{"formula": "intermetallic Y2Pt3Pd3", "sg": "Pmmm", "case": "at the lattice parameters of Sc2Pt3Pd3", "xc": "WC", "electronic DOS in a window of about ±0.2 eV centered on the Fermi energy [states/eV per atom]": 0.685}
{"formula": "B31 rhodium germanide", "case": "applied [010]–[001] shear of +1.5%", "xc": "DFT-LDA", "electronic DOS in a window of about ±0.2 eV centered on the Fermi energy [states/eV per atom]": 0.482}
{"formula": "neodymium scandium arsenide (NdScAs)", "sg": "I4/mmm", "xc": "HSE", "electronic DOS in a window of about ±0.2 eV centered on the Fermi energy [states/eV per atom]": 0.396, "spin polarisation in the vicinity of the Fermi level [%]": 58.29, "maximum local spin moment [Bohr magnetons]": 3.385}
{"formula": "intermetallic Sr2Ni6Sn", "sg": "C2/m", "case": "+1% axial strain in the [100] direction", "xc": "HSE03", "electronic DOS in a window of about ±0.2 eV centered on the Fermi energy [states/eV per atom]": 0.358, "strain-induced change in total energy [meV/atom]": 0.280, "uniaxial stress σ (positive in tension) [GPa]": 0.380}
{"formula": "P1 Te1 U1", "sg": "P4/nmm", "xc": "BEEF-vdW", "electronic DOS in a window of about ±0.2 eV centered on the Fermi energy [states/eV per atom]": 2.118, "spin polarisation in the vicinity of the Fermi level [%]": 86.47, "maximum local spin moment [Bohr magnetons]": 2.090, "expt.": "P1 Te1 U1 (UGeTe type, I4/mmm): ordered moment 1.4 μB (for U)"}
{"formula": "magnesium tin arsenide (MgSnAs2)", "sg": "Cm", "xc": "GGA-PBEsol", "remark": "doubtful: it relaxed to a cell whose proportions differ from the given one's by over 8%", "electronic DOS in a window of about ±0.2 eV centered on the Fermi energy [states/eV per atom]": 0.097}
{"formula": "potassium palladium fluoride (KPdF6)", "sg": "R-3m", "case": "-3.6% axial strain in the [1-100] direction", "xc": "BLYP", "electronic DOS in a window of about ±0.2 eV centered on the Fermi energy [states/eV per atom]": 1.063}
{"formula": "MgSc2N", "sg": "P63/mmc", "case": "+1.5% biaxial strain in the (0001) plane", "xc": "HSE", "electronic DOS in a window of about ±0.2 eV centered on the Fermi energy [states/eV per atom]": 0.687}
{"formula": "intermetallic FePt3", "sg": "I4/mmm", "xc": "r2SCAN+SOC", "electronic DOS in a window of about ±0.2 eV centered on the Fermi energy [states/eV per atom]": 0.782, "maximum local spin moment [Bohr magnetons]": 3.387, "maximum absolute m_orb over all atomic sites [Bohr magnetons]": 0.076, "expt.": "FePt3 (phase not stated): ordered moment 3.3 μB (for Fe)"}
{"formula": "intermetallic MnNbZn4", "sg": "F-43m", "xc": "GGA-PBEsol", "electronic DOS in a window of about ±0.2 eV centered on the Fermi energy [states/eV per atom]": 0.705, "spin polarisation in the vicinity of the Fermi level [%]": 53.65, "maximum local spin moment [Bohr magnetons]": 2.339}
{"formula": "intermetallic NiCu4Ag2In2", "sg": "C2/m", "xc": "GGA-PBEsol", "electronic DOS in a window of about ±0.2 eV centered on the Fermi energy [states/eV per atom]": 0.364}
{"formula": "intermetallic Zr2Al3", "sg": "Fdd2", "case": "-1% (001) biaxial strain", "xc": "DFT-LDA", "electronic DOS in a window of about ±0.2 eV centered on the Fermi energy [states/eV per atom]": 0.581}
{"formula": "scandium nitride (Sc2N3)", "sg": "P-3m1", "xc": "GGA-PBEsol", "remark": "doubtful", "electronic DOS in a window of about ±0.2 eV centered on the Fermi energy [states/eV per atom]": 0.944}
{"formula": "Ru1 Se1 Te1 Zr6", "sg": "P-6", "xc": "r²SCAN", "electronic DOS in a window of about ±0.2 eV centered on the Fermi energy [states/eV per atom]": 0.706}
{"formula": "Sr2Ga2Bi", "sg": "Cmmm", "case": "+3% biaxial strain in the (001) plane", "xc": "r2SCAN+SOC", "electronic DOS in a window of about ±0.2 eV centered on the Fermi energy [states/eV per atom]": 0.551, "strain-induced change in total energy [meV/atom]": 10.27, "average in-plane normal stress (+ tensile, − compressive) [GPa]": 1.669}
{"formula": "platinum zinc antimonide (Pt6ZnSb)", "sg": "P4/mmm", "xc": "DFT-LDA", "electronic DOS in a window of about ±0.2 eV centered on the Fermi energy [states/eV per atom]": 0.547}
{"formula": "LaPdAl", "sg": "C2/m", "xc": "HSE", "electronic DOS in a window of about ±0.2 eV centered on the Fermi energy [states/eV per atom]": 0.397}
{"formula": "C2 Pb1 Si1", "sg": "Pmm2", "case": "at p = 0.5 GPa", "xc": "rev-vdW-DF2", "electronic DOS in a window of about ±0.2 eV centered on the Fermi energy [states/eV per atom]": 0.337}
{"formula": "intermetallic SrAu3Ga2", "sg": "P6/mmm", "xc": "DFT-LDA", "electronic DOS in a window of about ±0.2 eV centered on the Fermi energy [states/eV per atom]": 0.428}
{"formula": "PtPd4Cu3", "sg": "Pmmm", "case": "on the lattice of PtAu4Cu3", "xc": "GGA-PBEsol", "electronic DOS in a window of about ±0.2 eV centered on the Fermi energy [states/eV per atom]": 0.977}
{"formula": "intermetallic UPdAl", "sg": "P-62m", "xc": "r²SCAN", "electronic DOS in a window of about ±0.2 eV centered on the Fermi energy [states/eV per atom]": 1.090, "spin polarisation in the vicinity of the Fermi level [%]": 45.20, "maximum local spin moment [Bohr magnetons]": 2.380}
{"formula": "intermetallic Ag3Hg", "sg": "Pm-3m", "xc": "vdW-DF3-opt2", "electronic DOS in a window of about ±0.2 eV centered on the Fermi energy [states/eV per atom]": 0.276, "mean Fermi velocity ⟨v_F⟩ [10⁵ m/s]": 12.00}
{"formula": "molybdenum manganese gallium carbide (Mo3MnGa2C2)", "sg": "P3m1", "xc": "r²SCAN", "electronic DOS in a window of about ±0.2 eV centered on the Fermi energy [states/eV per atom]": 0.519, "spin polarisation in the vicinity of the Fermi level [%]": -3.59, "maximum local spin moment [Bohr magnetons]": 2.808}
{"formula": "RuPtP", "sg": "F-43m", "xc": "r²SCAN", "electronic DOS in a window of about ±0.2 eV centered on the Fermi energy [states/eV per atom]": 0.329, "mean Fermi velocity ⟨v_F⟩ [10⁵ m/s]": 8.824, "Hill-averaged shear modulus G_H [GPa]": 98.90, "E_VRH [GPa]": 262.7, "elastic stiffness coefficient c11 [GPa]": 530.5, "elastic stiffness coefficient c12 [GPa]": 117.4}
{"formula": "sodium actinium osmium selenide (NaAc2OsSe6)", "sg": "Fm-3m", "xc": "WC", "electronic DOS in a window of about ±0.2 eV centered on the Fermi energy [states/eV per atom]": 0.965}
{"formula": "C2 Ge7 Sn1", "sg": "I-4m2", "case": "+1.5% axial strain in the [100] direction", "xc": "r²SCAN", "remark": "doubtful", "electronic DOS in a window of about ±0.2 eV centered on the Fermi energy [states/eV per atom]": 0.150}
{"formula": "titanium vanadium indium silicide (TiV3In2Si2)", "sg": "P3m1", "xc": "r²SCAN", "electronic DOS in a window of about ±0.2 eV centered on the Fermi energy [states/eV per atom]": 0.457, "spin polarisation in the vicinity of the Fermi level [%]": -7.07, "maximum local spin moment [Bohr magnetons]": 0.910}
{"formula": "intermetallic Hf5AlRh4", "sg": "P4/mmm", "xc": "r²SCAN", "electronic DOS in a window of about ±0.2 eV centered on the Fermi energy [states/eV per atom]": 0.753}
{"formula": "intermetallic RhNiCuPt2", "sg": "P3m1", "case": "at p = 3 GPa", "xc": "GGA-PBEsol", "electronic DOS in a window of about ±0.2 eV centered on the Fermi energy [states/eV per atom]": 1.521, "spin polarisation in the vicinity of the Fermi level [%]": 8.86, "maximum local spin moment [Bohr magnetons]": 0.548}
{"formula": "ZrTaS2Te2", "sg": "P3m1", "case": "-1.2% uniaxial strain along [1-100]", "xc": "rev-vdW-DF2", "electronic DOS in a window of about ±0.2 eV centered on the Fermi energy [states/eV per atom]": 0.586, "strain-induced change in total energy [meV/atom]": 1.130, "uniaxial stress σ (positive in tension) [GPa]": -1.200}
{"formula": "Se3 Sn1 Te1 V1", "sg": "Cm", "case": "at the lattice parameters of VPtSe3Te", "xc": "rev-vdW-DF2", "electronic DOS in a window of about ±0.2 eV centered on the Fermi energy [states/eV per atom]": 0.721, "spin polarisation in the vicinity of the Fermi level [%]": 46.46, "maximum local spin moment [Bohr magnetons]": 1.194}
{"formula": "iron zinc germanide (Fe3ZnGe2)", "sg": "P6/mmm", "xc": "rMS-RPBEl", "electronic DOS in a window of about ±0.2 eV centered on the Fermi energy [states/eV per atom]": 0.463, "spin polarisation in the vicinity of the Fermi level [%]": -34.16, "maximum local spin moment [Bohr magnetons]": 1.808}